DFT results

Al2VTi (P4/mmm) was studied in r²SCAN, where its mean Bader charge (Ti) equals 0.89 e, its mean Bader charge (V) equals 0.09 e and its mean Bader charge (Al) equals -0.49 e.
VLi2O2F2 (Cm) was studied in r2SCAN+U, where its mean Bader charge (Li) equals 0.91 e, its mean Bader charge (V) equals 2.17 e, its mean Bader charge (O) equals -1.14 e and its mean Bader charge (F) equals -0.85 e.
Au2Pd8Y (C2/m) was studied in r²SCAN, where its mean Bader charge (Y) equals 1.73 e, its mean Bader charge (Pd) equals -0.18 e and its mean Bader charge (Au) equals -0.15 e.
Within r²SCAN, PtNiW (Imm2) is found to have a mean Bader charge (W) of 0.96 e, a mean Bader charge (Ni) of -0.09 e and a mean Bader charge (Pt) of -0.86 e.
Within r²SCAN, La2Pd5Ge2 (P4/mmm) is found to have a mean Bader charge (La) of 1.58 e, a mean Bader charge (Pd) of -0.57 e and a mean Bader charge (Ge) of -0.15 e.
Ta2RhPt (Cmmm) was studied in r²SCAN, where its mean Bader charge (Ta) equals 1.12 e, its mean Bader charge (Rh) equals -0.93 e and its mean Bader charge (Pt) equals -1.31 e.
P11H3 (Cm) was studied in r2SCAN+rVV10, where its mean Bader charge (P) equals 0.13 e and its mean Bader charge (H) equals -0.46 e.
Within r²SCAN, sanbornite (barium disilicate) is found to have a mean Bader charge (Ba) of 1.69 e, a mean Bader charge (Si) of 3.33 e and a mean Bader charge (O) of -1.67 e.
Within r²SCAN, BiInRh2Nb2 (I-42d) is found to have a mean Bader charge (Nb) of 1.25 e, a mean Bader charge (Rh) of -1.30 e, a mean Bader charge (In) of 0.17 e and a mean Bader charge (Bi) of -0.09 e.
Within r2SCAN+rVV10, Ag2RbPSe2S2 (C2) is found to have a mean Bader charge (Rb) of 0.81 e, a mean Bader charge (Ag) of 0.37 e, a mean Bader charge (P) of 1.02 e, a mean Bader charge (Se) of -0.50 e and a mean Bader charge (S) of -0.78 e.
Within r²SCAN, AgPoF6 (Fm-3m) is found to have a mean Bader charge (Ag) of 1.21 e, a mean Bader charge (Po) of 2.92 e and a mean Bader charge (F) of -0.69 e.
Within r²SCAN, CuNi4Ca2Ge3 (P-4m2) is found to have a mean Bader charge (Ca) of 1.40 e, a mean Bader charge (Ni) of -0.40 e, a mean Bader charge (Cu) of -0.16 e and a mean Bader charge (Ge) of -0.35 e.
Within r²SCAN, Ca2Rh2O7 (Fd-3m) is found to have a mean Bader charge (Ca) of 1.60 e, a mean Bader charge (Rh) of 1.85 e and a mean Bader charge (O) of -0.99 e.
TiEu2F8 (C2/m) was studied in r²SCAN, where its mean Bader charge (Eu) equals 1.99 e, its mean Bader charge (Ti) equals 2.27 e and its mean Bader charge (F) equals -0.78 e.
Within r²SCAN, Al2La8Ge (C2/m) is found to have a mean Bader charge (La) of 0.66 e, a mean Bader charge (Al) of -1.69 e and a mean Bader charge (Ge) of -1.91 e.
Within r²SCAN, Sr6N3HCl2 (P-3m1) is found to have a mean Bader charge (Sr) of 1.43 e, a mean Bader charge (N) of -2.01 e, a mean Bader charge (H) of -0.80 e and a mean Bader charge (Cl) of -0.87 e.
Within r2SCAN+U, copper(II) hydrogen selenite (P21/c) is found to have a mean Bader charge (Cu) of 1.29 e, a mean Bader charge (H) of 0.65 e, a mean Bader charge (Se) of 2.10 e and a mean Bader charge (O) of -1.13 e.
Within r2SCAN+rVV10, ZnCs4H6 (Cm) is found to have a mean Bader charge (Cs) of 0.77 e, a mean Bader charge (Zn) of 0.60 e and a mean Bader charge (H) of -0.62 e.
strontium molybdate(IV) (C2/m) was studied in r2SCAN+U, where its mean Bader charge (Sr) equals 1.63 e, its mean Bader charge (Mo) equals 2.33 e and its mean Bader charge (O) equals -1.32 e.
Within r2SCAN+rVV10, LiSnN3H6 (P21/c) is found to have a mean Bader charge (Li) of 0.89 e, a mean Bader charge (Sn) of 1.13 e, a mean Bader charge (N) of -1.36 e and a mean Bader charge (H) of 0.35 e.
LaNiPdGa (P-3m1) was studied in r²SCAN, where its mean Bader charge (La) equals 1.47 e, its mean Bader charge (Ni) equals -0.61 e, its mean Bader charge (Pd) equals -0.89 e and its mean Bader charge (Ga) equals 0.03 e.
Within r2SCAN+rVV10, C15H9NO3 (P-1) is found to have a mean Bader charge (C) of 0.28 e, a mean Bader charge (H) of 0.09 e, a mean Bader charge (O) of -1.18 e and a mean Bader charge (N) of -1.40 e.
Al3Zn7 (C2/m) was studied in r²SCAN, where its mean Bader charge (Zn) equals -0.28 e and its mean Bader charge (Al) equals 0.64 e.
RuSi4P4 (P1) was studied in r²SCAN, where its mean Bader charge (Ru) equals -0.39 e, its mean Bader charge (Si) equals 1.62 e and its mean Bader charge (P) equals -1.52 e.
Within r²SCAN, AuAsP2O8 (C2/m) is found to have a mean Bader charge (Au) of 0.63 e, a mean Bader charge (As) of 3.09 e, a mean Bader charge (P) of 3.90 e and a mean Bader charge (O) of -1.44 e.
Within r2SCAN+rVV10, CuYBaTeS2 (Cmcm) is found to have a mean Bader charge (Ba) of 1.46 e, a mean Bader charge (Y) of 1.97 e, a mean Bader charge (Cu) of 0.26 e, a mean Bader charge (Te) of -1.07 e and a mean Bader charge (S) of -1.31 e.
Within r²SCAN, AlNa2KH6 (R3) is found to have a mean Bader charge (K) of 0.80 e, a mean Bader charge (Na) of 0.85 e, a mean Bader charge (Al) of 2.35 e and a mean Bader charge (H) of -0.81 e.
Within r²SCAN, CoNbTi3 (C2/m) is found to have a mean Bader charge (Ti) of 0.83 e, a mean Bader charge (Nb) of -0.93 e and a mean Bader charge (Co) of -1.55 e.
U2As (P21/m) was studied in r²SCAN, where its mean Bader charge (U) equals 0.69 e and its mean Bader charge (As) equals -1.38 e.
Within r²SCAN, Sr4HfZr3O12 (P-1) is found to have a mean Bader charge (Sr) of 1.62 e, a mean Bader charge (Hf) of 2.68 e, a mean Bader charge (Zr) of 2.65 e and a mean Bader charge (O) of -1.42 e.
Within r²SCAN, WLi6P4 (P63mc) is found to have a mean Bader charge (Li) of 0.88 e, a mean Bader charge (W) of 0.95 e and a mean Bader charge (P) of -1.55 e.
PdCrTi2 (P4/mmm) was studied in r²SCAN, where its mean Bader charge (Ti) equals 1.14 e, its mean Bader charge (Cr) equals -0.90 e and its mean Bader charge (Pd) equals -1.38 e.